Computed values

| Crystal | Space group | System | Functional | Remark | Result |
|---|---|---|---|---|---|
| Mg cluster (n = 4) deposited on α-cristobalite SiO2(101) with 4.9 Q³ (single) silanols per nm² | - | lowest-energy isomer identified, without surface reaction | rev-vdW-DF2 | the same calculation in r2SCAN+rVV10 missed its lab check | Eb = [n E_adatom/slab − E_cluster/slab − (n − 1) E_slab]/n 0.28 eV; ΔE per atom relative to bulk metal 0.92 eV; Eb = (E_slab + n E_atom − E_cluster/slab)/n 0.45 eV; energy cost of dividing into two surface-bound clusters with 2 and 2 atoms 0.93 eV |
| TMGa/Ru(10-10) (clean surface) | - | adsorbed without dissociation, 1.09/nm² | rev-vdW-DF2 | at best metastable, as a reacted form is lower in r2SCAN+rVV10 | shortest C-Ru bond length between adsorbate and surface 2.59 Å |
| m-hafnium oxide | - | (In_Hf–N_O) defect complex, charge +3, spin 1/2, on the O site with 3 Hf at a mean 2.08 Å, about C1 symmetry, nucleus: O with 1 N at 1.37 Å and 3 Hf at 2.24 to 2.38 Å, 1.37 Å from the atom with the most spin | HSE06 hybrid DFT | - | oxygen-17 hyperfine interaction tensor eigenvalue closest to zero 6.74 MHz; intermediate-magnitude principal value of the ¹⁷O hyperfine tensor 9.17 MHz; ¹⁷O A-tensor eigenvalue of largest magnitude -55.8 MHz; core spin-polarisation contribution to A_iso(¹⁷O) 15.1 MHz |
| HF2⁻ attack on Si(SiH3)3–Cl (molecular model of silicon after a halogen etch) in water with rupture of the Si–Cl bond | - | 4 additional explicit H₂O, etchant at 1 mol L⁻¹, associative reaction path | PBE0-D3(BJ)/SMD//B3LYP-D4 | this method missed its lab check; rough, as its top isn't a saddle | Δ‡G at 25 °C (greatest increase from the reactants or any preceding local minimum) 29.9 kJ/mol; log₁₀(k_TST/s⁻¹) per bond (25 °C, [etchant] = 1 M) 7.6 |
| AlN (aluminum nitride) | - | (Mg_Al–H_i) defect complex, total spin moment of 0 μB in the 0 charge state and 1 μB in the -1 charge state, with a metastable structure in the -1 charge state | HSE06 hybrid DFT | one charge is never the lowest (negative U); such energies were too low in their lab check | vertical optical ionization energy, electron to the conduction band, initial charge state -1 4.22 eV; vertical emission energy for radiative hole capture at charge state -1 1.37 eV |
| monoclinic zirconia | P21/c | Ba_Zr defect, total magnetic moment 0 μB for q = 0 and 1 μB for q = -1 | HSE06 hybrid DFT | one charge is never the lowest (negative U); from an extrapolated curve; such values missed their lab check | lattice relaxation energy in charge state 0, starting from the relaxed structure of charge state -1 2.61 eV; Huang–Rhys factor in charge state 0, starting from the geometry of charge state -1 45; lattice relaxation energy in charge state -1, starting from the relaxed structure of charge state 0 3.91 eV; Huang–Rhys factor in charge state -1, starting from the geometry of charge state 0 110 |
| H-terminated Si(110) (one H per top-layer Si atom) | - | N atom (in N2, which has no bond to the surface; bonded to N; one of 2 alike) of reacted N2O (split into N2 (with no bond to the surface) and O (on Si)), coverage = 0.80/nm2 | PBEsol ΔSCF on r2SCAN+rVV10 geometries | not checked against measurements; other products may be lower; less sure, as electrons probably drifted into a level that the hole pulls down; a charge-transfer final state, so the main line may lie higher | N 1s BE shift (reference: N attached to N in N2O vapor) -2.55 eV |
| indium zinc oxide (amorphous, 1 In per 2 Zn) | - | O atom (bonded to 3 Zn; 3.15 Å from the defect) at interstitial H (charge -1; as H on metal; nearest metals Zn at 1.8 Å, In at 2.0 Å, In at 2.1 Å, Zn at 2.9 Å and Zn at 2.9 Å) | r2SCAN meta-GGA | not checked against measurements; a learned potential made the glass; usually not the lowest form at this charge; includes a lasting rearrangement of the glass; without the cell's charged background, about 0.2 eV higher per unit of positive charge; with the core hole its sign may differ | O 1s binding energy shift in the initial-state approximation, relative to the O mean in the pristine film -0.29 eV; O 1s binding energy shift without final-state effects, relative to the same atom in the absence of the defect 0.10 eV |
| indium zinc oxide (amorphous, 1 In per 5 Zn) | - | O atom (bonded to 2 In and 1 Zn at 1.90 to 2.13 Å), quenched, defect-free, sample ID 5 | r2SCAN meta-GGA | such values missed their lab check; a learned potential made the glass | ¹⁷O quadrupole coupling constant (C_Q) 2.77 MHz; quadrupole asymmetry parameter η 0.28 |
| hydroxylated α-Al2O3(0001), with 15.3 bridging OH per nm² | - | Cl atom (in Cl2Ti; bonded to Ti; accepting an H bond from O; one of 2 alike) of the adsorbed product of the step O-H* + O-TiCl3* → (O)2TiCl2* + HCl (earlier: TiCl4 binds at O-H and loses Cl as HCl), coverage 0.73 per nm² | r2SCAN on r2SCAN+rVV10 geometries | the product may have lower forms | ground-state Bader charge of Cl -0.68 e; q_Bader(Cl) with the core hole (hole charge included) 0.05 e; increase in the adsorbate's Bader electron population with the core hole (an overestimate of the charge transfer) 0.27; full span of initial-state Cl 2p3/2 XPS shifts within the set of like atoms (highest − lowest) 0.22 eV |
| subsurface N interstitial in CoSi(100) (Co/Si termination) | - | adsorbate density 5.1 N nm⁻² (4/cell), lowest-energy subsurface position of the weakest-bound atom for depths down to 2.15 Å, remaining adsorbates on the surface | rev-vdW-DF2 | magnetic, but relaxed without spin | z(N) − z(top atoms of clean surface) -0.28 Å; N–Si nearest-neighbour distance 1.79 Å; N–Co nearest-neighbour distance 1.97 Å; shortest distance from this nitrogen atom to another nitrogen atom of the layer 2.69 Å; net charge on nitrogen (Bader partitioning) -1.73 e |
| amorphous Ga2O3 | - | O atom (bonded to 3 Ga; 3.22 Å from the defect) at an O vacancy (charge +2; the missing O was bonded to 3 Ga; nearest metals Ga at 2.0 Å, Ga at 2.2 Å, Ga at 2.6 Å, Ga at 3.1 Å and Ga at 3.4 Å) | LAK on r2SCAN geometries | such values missed their lab check; a learned potential made the glass | ¹⁷O quadrupole coupling constant (C_Q) 5.74 MHz |
| amorphous 1:4:1 indium-gallium-zinc oxide | - | Ga atom (bonded to 4 O at 1.83 to 1.87 Å) (the 2nd highest in coupling of 3 such), quenched, defect-free, sample ID 6 | r2SCAN meta-GGA | such values missed their lab check; a learned potential made the glass | C_Q(⁷¹Ga) -14.9 MHz; quadrupole asymmetry parameter η 0.81 |
| HfZrO4 (HZO) | Pc | (C_O–Sc_Hf) defect complex, polar orthorhombic phase, Hf and Zr in alternate (001) planes, charge +2, at a 3-fold site of O, C1 symmetry, local vibrational mode: the highest of 2, mainly a stretch of O-C | RPBE at r2SCAN's lattice | its lab check passed, but had no case like this | harmonic wavenumber 1119 1/cm |
| oxygen interstitial (O_i) in a-In-Ga-Zn-O with In:Ga:Zn = 3:2:1 | - | at a site where it rests at charge 0 as a peroxide ion, with O bonded to Ga at 1.89 Å, Ga at 2.06 Å, and O bonded to Ga at 2.08 Å, In at 2.15 Å, In at 2.34 Å, Fermi level at the conduction band minimum, against ½O2 | HSE06 hybrid DFT | a learned potential made the glass; not checked against measurements, and a related check on crystals missed; a single hole may be bound too weakly; one site in one model | ΔEf (charge -1) 0.45 eV |
| β-Si3N4(0001) with 6.0 NH2 and 6.0 NH per nm² | - | band of the antisymmetric N-H stretch of hydrogen-bonded NH2 bonded to Hf and Si (one mode per cell) at the reacting site before the step N-HfCl3* + N2H4 → N-HfCl2(NHNH2)* + HCl (earlier: HfCl4 binds at N-H and loses Cl as HCl), 1.5 nm² cell | r2SCAN+rVV10 | such values missed their lab check in r2SCAN+rVV10; rough for a hydrogen-bonded group | band position with Morse anharmonic correction 3301 1/cm |
| adsorbate-free rutile-type TiO2(110) | - | ordered monolayer of the phosphonic acid C11H26NO3P (R-PO(OH)2 → RPO3H* + H*, R = 11-aminoundecyl, H* on a surface anion), 3.49 molecules per square nanometre, with 2 in the computational cell | optB88-vdW on rev-vdW-DF2 geometries | not checked against measurements; sensitive to the slab's thickness; protons moved, so the layer isn't quite the equation's product | SAM formation energy per molecule vs the unfunctionalized surface and gas-phase precursor (negative if exothermic) -3.86 eV |
| indium gallium oxide (amorphous, 2 In per 1 Ga) | - | O atom (bonded to 1 In and 2 Ga; 3.44 Å from the defect) at an O vacancy holding one H (charge -1; as H on metal; the missing O was bonded to 2 In and 1 Ga; nearest metals Ga at 1.6 Å, In at 1.9 Å, In at 2.4 Å, In at 3.1 Å and Ga at 3.1 Å) | r2SCAN meta-GGA | such values missed their lab check; a learned potential made the glass; metals trap two of the electrons, and in HSE06 such forms are almost never as stable as charge +1 | ¹⁷O quadrupole coupling constant (C_Q) 4.64 MHz; quadrupole asymmetry parameter η 0.46 |
| zircon-type hafnium silicate | - | Zn_Hf defect, total spin moment of 0 μB in the 0 charge state and 1 μB in the -1 charge state, with a metastable structure in the -1 charge state | r2SCAN meta-GGA | the spin is unsure; one charge is never the lowest (negative U); less sure for a partly filled level; one vibration describes it poorly; from an extrapolated curve; such values missed their lab check | Huang–Rhys factor in charge state 0, starting from the geometry of charge state -1 5.5 |
| c(4×4)β reconstruction of clean GaAs(001) | - | reaction GeH4(g) → GeH3* + H* (dissociative adsorption) at the two atoms of one dimer (bare As and bare As), dimer located midway along its block, lateral cell area 1.28 nm² | r2SCAN+rVV10 | not checked against measurements | E_ads of the unreacted molecule (negative = bound) -0.25 eV |
| gaseous As(OH) | - | name: hydroxoarsenic | binary-encounter-Bethe (BEB) theory on G0W0 levels//ωB97X-D3(BJ) | not checked against measurements | total electron-impact ionization cross section at 70 eV 6.03 Å²; total electron-impact ionization cross section at 100 eV 5.77 Å²; total electron-impact ionization cross section at 200 eV 4.50 Å²; total electron-impact ionization cross section at 500 eV 2.62 Å²; total electron-impact ionization cross section at 1000 eV 1.58 Å² |
| bixbyite indium oxide | - | (Al_In–Si_In) defect complex, charge +1, C1 symmetry, local vibrational mode: the 7th highest of 8 found about its light atoms, mostly of atoms other than the defect's Si and Al, in a phonon gap | r2SCAN meta-GGA | the structure may be metastable in r2SCAN; the defect has a further local mode, which wasn't calculated | fraction of the mode's kinetic energy on one O atom 1.67 Å from the defect Si atom 0.02 |
| reaction N2H4* → 2 NH2* on Rh(111) precovered with 1.9 (MeCp) per nm² | - | 1.57 nm² of surface per periodic cell | harmonic transition-state theory on optB88-vdW//rev-vdW-DF2 | the same calculation in rev-vdW-DF2 missed its lab check on clean surfaces' barriers | log₁₀ of the forward rate constant kf (s⁻¹) at 200 °C 9.2; log₁₀ of the forward rate constant kf (s⁻¹) at 300 °C 9.7; log₁₀ of the forward rate constant kf (s⁻¹) at 400 °C 10.1; log10 of the backward rate constant in site⁻¹ s⁻¹ at 300 °C and unit coverages -2.1 |
| HfC | Fm-3m | Fe on C's site, rich limits set by the pure elements or spontaneous vacancies, ignoring other compounds | RPBE on r2SCAN geometries | not checked against measurements | heat of solution of bulk iron at the Hf-rich limit 4.39 eV; heat of solution of bulk iron at the C-rich limit 5.51 eV |
| Mo(CO)4(ads) on the mixed Mo–Si termination of tetragonal MoSi2(110) | - | - | rev-vdW-DF2 | a ligand is bound by another atom than usual | net charge of the adsorbed species by Bader analysis -1.46 e; ΔΦ (after minus before adsorption) at one adsorbate per 1.25 nm² 0.68 eV; largest harmonic frequency of the adsorbed species 1722 1/cm |
| gaseous AlMe(NEtMe) | - | name: (ethylmethylamido)(methyl)aluminium | binary-encounter-Bethe (BEB) theory on G0W0 levels//ωB97X-D3(BJ) | not checked against measurements | ⟨σ_ion v⟩ for Maxwellian electrons at kT_e = 2 eV 9.4e-16 m³/s; ⟨σ_ion v⟩ for Maxwellian electrons at kT_e = 3 eV 5.7e-15 m³/s; ⟨σ_ion v⟩ for Maxwellian electrons at kT_e = 5 eV 3e-14 m³/s; ⟨σ_ion v⟩ for Maxwellian electrons at kT_e = 10 eV 1.4e-13 m³/s |
| diamond (carbon) | - | Ni_C defect, charge +1, spin 1/2, about C2v symmetry, nucleus: C with 4 C at 1.53 to 1.55 Å, 3.84 Å from the atom with the most spin, mean of 4 alike | r2SCAN on HSE06 geometries | in a test radical the isotropic part was over 25% off the all-electron value | ¹³C isotropic hyperfine parameter a_iso 13.2 MHz; axial component b of the carbon-13 hyperfine tensor (A∥ = a + 2b) 2.25 MHz |
| interstitial W in amorphous Ru50Ti50 | - | initial guess: largest voids, structure relaxed, mean across sites | r2SCAN meta-GGA | a learned potential made the glass | net atomic charge of W at its resting site from Bader analysis -0.13 e; Bader volume of W at its equilibrium site 18.1 Å^3; local moment on the W atom at its resting site 0 μB; distance from W to its nearest neighbor at rest 2.46 Å |
| ZnO (zinc oxide) | - | O_i defect, total magnetic moment 1 μB for q = +1 and 0 μB for q = 0 | r2SCAN + one-dimensional multiphonon theory with HSE06 coupling | one charge would lose its carrier to a band; from an extrapolated curve; such values missed their lab check badly, and real capture can be far faster | direct nonradiative multiphonon hole capture cross section at room temperature, initial charge state 0 4.9e-20 cm² |
| MgSe2Zn | P-4m2 | Pt_i defect, ordered alloy, chemical potentials referenced to the elemental phases | HSE06 hybrid DFT | a lower state may be missing; a hybrid suits this metal reservoir poorly; not checked against measurements | formation energy ΔEf with the Fermi level at the center of the bandgap 1.49 eV; stable charge state q at midgap EF 0.00 e; ΔEf(q = +2) with the Fermi energy at the VBM 0.28 eV; ΔEf(q = +1) with the Fermi energy at the VBM 0.80 eV; ΔEf(q = 0) with the Fermi energy at the VBM 1.49 eV |
| RuTi | Pm-3m | Cd diffusion by exchange with a vacancy, replacing ruthenium, with a ruthenium-site vacancy as its partner | PBEsol on r2SCAN geometries | not checked against measurements; an upper bound; activation energies built on it missed their lab check | migration energy for three-dimensional diffusion 3.99 eV; highest saddle-point energy for solute jumps, relative to the most stable solute–vacancy pair 1.58 eV |
| electron-induced ion-pair dissociation of gaseous TiCl4(CO) into CO⁺ and TiCl4⁻ | - | - | CCSD(T)//ωB97X-D3(BJ) | not checked against measurements; some of this molecule's thresholds have a large triples correction | thermodynamic energy threshold E_thr at 0 K 11.26 eV |